HfK3S6U2 (C2/m, monoclinic); r2SCAN; volume: 25.3 Å³ per atom
Nb2NiSe4S2 (C2/m); r2SCAN+rVV10; volume: 20.6 Å³ per atom
AgAuLa2Rh (P2_1/m, monoclinic); r2SCAN; volume: 24.6 Å³ per atom
Ca4MgAu (C2/c); r2SCAN; volume: 33.5 Å³ per atom